DFT results

tetragonal Ga₂AsP(001) [zincblende (100)] on top of tetragonal Cu₂ZnSnS₄(001), fit 2 by r2SCAN+rVV10 with HSE06 band edges → valence offset (film less substrate) 0.301 eV, conduction offset (film less substrate) 0.731 eV
I4/m Ba2CaWO6(001) on F-43m GaAs(100), fit 2 by r2SCAN+rVV10 with HSE06 band edges → valence offset (film less substrate) -2.93 eV, conduction offset (film less substrate) 0.00987 eV
tetragonal BaTiO₃(100) on top of cubic CoAl₂O₄(100) by r2SCAN+rVV10 with HSE06 band edges → valence offset (film less substrate) 0.716 eV, conduction offset (film less substrate) -1.09 eV
tetragonal BaS₃(100) on top of hexagonal MoSe₂(0001) by r2SCAN+rVV10 with HSE06 band edges → valence offset (film less substrate) -0.538 eV, conduction offset (film less substrate) 0.512 eV
hexagonal BeO(112̄0) on top of tetragonal TeO₂(101) by r2SCAN+rVV10 with HSE06 band edges → valence offset (film less substrate) -0.317 eV, conduction offset (film less substrate) 5.15 eV
cubic PbSe(100) on top of cubic CoO(100) by r2SCAN+rVV10 with HSE06 band edges → valence offset (film less substrate) 0.590 eV, conduction offset (film less substrate) -2.71 eV
cubic Sr₃BiN(100) on top of cubic SrO(100) by r2SCAN+rVV10 with HSE06 band edges → valence offset (film less substrate) 3.25 eV, conduction offset (film less substrate) -0.800 eV
Pm-3m SrTiO3(110) on Fm-3m PbTe(110), fit 2 by r2SCAN+rVV10 with HSE06 band edges → valence offset (film less substrate) -2.71 eV, conduction offset (film less substrate) 0.237 eV
cubic SrS(100) on top of cubic BaSnO₃(110), fit 3 by r2SCAN+rVV10 with HSE06 band edges → valence offset (film less substrate) 1.97 eV, conduction offset (film less substrate) 2.80 eV
cubic CdSe(110) on top of cubic MgO(100) by r2SCAN+rVV10 with HSE06 band edges → valence offset (film less substrate) 1.11 eV, conduction offset (film less substrate) -4.19 eV
4H SiC(112̄0) on top of tetragonal RbAlF₄(001) by r2SCAN+rVV10 with HSE06 band edges → valence offset (film less substrate) 1.51 eV, conduction offset (film less substrate) -5.00 eV
cubic Na₂S(111) on top of cubic SiC₂N₄(111) by r2SCAN+rVV10 with HSE06 band edges → valence offset (film less substrate) 0.779 eV, conduction offset (film less substrate) -1.20 eV
P2/c InNbO4(110) on Fm-3m GeTe(110), fit 2 by r2SCAN+rVV10 with HSE06 band edges → valence offset (film less substrate) -3.94 eV, conduction offset (film less substrate) 0.644 eV
R-3m RbErO2(0001) on P63/mmc MoSe2(0001) by r2SCAN+rVV10 with HSE06 band edges (remark: 4f levels left out) → valence offset (film less substrate) 0.451 eV, conduction offset (film less substrate) 4.14 eV
I-42d CuInSe2(110) on I-42d CuBS2(110) by r2SCAN+rVV10 with HSE06 band edges → valence offset (film less substrate) 0.927 eV, conduction offset (film less substrate) -1.07 eV
cubic Sr₃BiN(110) on top of cubic ZnTe(110) by r2SCAN+rVV10 with HSE06 band edges → valence offset (film less substrate) 1.73 eV, conduction offset (film less substrate) 0.418 eV
trigonal Ge₂Sb₂Te₅(0001) on top of monoclinic AlNbO₄(001) by r2SCAN+rVV10 with HSE06 band edges → valence offset (film less substrate) 3.78 eV, conduction offset (film less substrate) -1.01 eV
Fm-3m NiO(100) on Cmcm SnSe(010) by r2SCAN+rVV10 with HSE06 band edges → valence offset (film less substrate) -1.08 eV, conduction offset (film less substrate) 3.06 eV
trigonal CaCd₂P₂(101̄1) on top of trigonal BaMg₂Sb₂(0001), fit 2 by r2SCAN+rVV10 with HSE06 band edges → valence offset (film less substrate) -0.230 eV, conduction offset (film less substrate) 0.222 eV
cubic CuI(110) on top of hexagonal WSe₂(0001) by r2SCAN+rVV10 with HSE06 band edges → valence offset (film less substrate) -0.396 eV, conduction offset (film less substrate) 0.744 eV
tetragonal CaHCl(001) on top of rhombohedral NaLuS₂(101̄4) by r2SCAN+rVV10 with HSE06 band edges → valence offset (film less substrate) -1.21 eV, conduction offset (film less substrate) 0.464 eV
rhombohedral GaGeTe(0001) on top of cubic ZnSe(111)B, fit 2 by r2SCAN+rVV10 with HSE06 band edges → valence offset (film less substrate) 0.484 eV, conduction offset (film less substrate) -1.05 eV
R-3m ScAlCO(01-12) on P63/mmc WSe2(0001) by r2SCAN+rVV10 with HSE06 band edges → valence offset (film less substrate) 1.16 eV, conduction offset (film less substrate) 0.909 eV
Pbca ZnSb(010) on Pm-3m BaSnO3(100) by r2SCAN+rVV10 with HSE06 band edges → valence offset (film less substrate) 3.16 eV, conduction offset (film less substrate) 1.24 eV